| compound | symmetry | method | result |
|---|---|---|---|
| Al₂TeS₂ | I4₁md | r2SCAN+rVV10 | piezoelectric d coefficient for hydrostatic loading 1.4 pC/N; minimum principal piezoelectric strain coefficient for a field along the polar axis -2.4 pC/N; maximum shear piezoelectric coefficient 5.4 pC/N; maximum thickness-shear mode (TSM) coupling k² 1.1 % |
| CaNd2ZrN4 | Fmm2 | DFT-r2SCAN | piezoelectric d coefficient for hydrostatic loading 8.7 pC/N; minimum principal piezoelectric strain coefficient for a field along the polar axis -10.8 pC/N; maximum shear piezoelectric coefficient 60.8 pC/N; maximum thickness-shear mode (TSM) coupling k² 34.4 % |
| Mg₂Zn₃SeS₄ | Cmc2₁ | DFT-r2SCAN | piezoelectric d coefficient for hydrostatic loading 0.2 pC/N; minimum principal piezoelectric strain coefficient for a field along the polar axis -2.5 pC/N; maximum shear piezoelectric coefficient 6.8 pC/N; maximum thickness-shear mode (TSM) coupling k² 2.2 %; figure of merit for sensing in a substrate-clamped film 4.2 GV/m |
| zinc-blende ZnS | - | DFT-r2SCAN | piezoelectric d coefficient for hydrostatic loading 0.0 pC/N; maximum shear piezoelectric coefficient 2.5 pC/N; maximum thickness-shear mode (TSM) coupling k² 0.4 %; figure of merit for sensing in a substrate-clamped film 1.68 GV/m |
| Cd₄ZnS₅ | R3m | DFT-r2SCAN | piezoelectric d coefficient for hydrostatic loading 0.5 pC/N; minimum principal piezoelectric strain coefficient for a field along the polar axis -2.8 pC/N; maximum shear piezoelectric coefficient 9.7 pC/N; maximum thickness-shear mode (TSM) coupling k² 2.8 % |
| kappa-Ga₂O₃ | - | DFT-r2SCAN | piezoelectric d coefficient for hydrostatic loading 1.1 pC/N; minimum principal piezoelectric strain coefficient for a field along the polar axis -3.6 pC/N; maximum shear piezoelectric coefficient 15.3 pC/N; maximum thickness-shear mode (TSM) coupling k² 7.23 % |
| Ca₃CdTe₄ | P4̄3m | r2SCAN+rVV10 | piezoelectric d coefficient for hydrostatic loading 0.0 pC/N; maximum shear piezoelectric coefficient 32.32 pC/N; maximum thickness-shear mode (TSM) coupling k² 9.8 % |
| chalcopyrite MgSiAs₂ | I4̄2d | r2SCAN+rVV10 | piezoelectric d coefficient for hydrostatic loading 0.0 pC/N; maximum shear piezoelectric coefficient 5.8 pC/N; maximum thickness-shear mode (TSM) coupling k² 0.7 % |
| MgGa2SnN4 | Pmn21 | DFT-r2SCAN | piezoelectric d coefficient for hydrostatic loading 0.3 pC/N; minimum principal piezoelectric strain coefficient for a field along the polar axis -2.6 pC/N; maximum shear piezoelectric coefficient 7.0 pC/N; maximum thickness-shear mode (TSM) coupling k² 4.9 % |
| stannite CuZn₂GaS₄ | - | DFT-r2SCAN | piezoelectric d coefficient for hydrostatic loading 0.0 pC/N; maximum shear piezoelectric coefficient 2.3 pC/N; maximum thickness-shear mode (TSM) coupling k² 0.3 % |
| SiTe | Cmc2₁ | r2SCAN+rVV10 | piezoelectric d coefficient for hydrostatic loading 9.1 pC/N; minimum principal piezoelectric strain coefficient for a field along the polar axis -2.0 pC/N; maximum shear piezoelectric coefficient 21.8 pC/N; maximum thickness-shear mode (TSM) coupling k² 3.5 % |
| KSnAs | P6₃mc | DFT-r2SCAN | piezoelectric d coefficient for hydrostatic loading 5.3 pC/N; minimum principal piezoelectric strain coefficient for a field along the polar axis 0.8 pC/N; maximum shear piezoelectric coefficient 10.0 pC/N; maximum thickness-shear mode (TSM) coupling k² 1.5 % |
| Sc2Zr5O13 | R3 | DFT-r2SCAN | piezoelectric d coefficient for hydrostatic loading 1.8 pC/N; minimum principal piezoelectric strain coefficient for a field along the polar axis -0.5 pC/N; maximum shear piezoelectric coefficient 2.7 pC/N; maximum thickness-shear mode (TSM) coupling k² 0.2 % |
| wurtzite MgTe | P6₃mc | r2SCAN+rVV10 | piezoelectric d coefficient for hydrostatic loading 0.1 pC/N; minimum principal piezoelectric strain coefficient for a field along the polar axis -3.6 pC/N; maximum shear piezoelectric coefficient 10.7 pC/N; maximum thickness-shear mode (TSM) coupling k² 2.7 % |
| Sc2TiO5 | Amm2 | DFT-r2SCAN | piezoelectric d coefficient for hydrostatic loading 2.9 pC/N; minimum principal piezoelectric strain coefficient for a field along the polar axis -0.37 pC/N; maximum shear piezoelectric coefficient 6.7 pC/N; maximum thickness-shear mode (TSM) coupling k² 0.9 % |
| ScGa3N4 | Cm | DFT-r2SCAN | piezoelectric d coefficient for hydrostatic loading 0.6 pC/N; maximum shear piezoelectric coefficient 8.3 pC/N; maximum thickness-shear mode (TSM) coupling k² 5.2 % |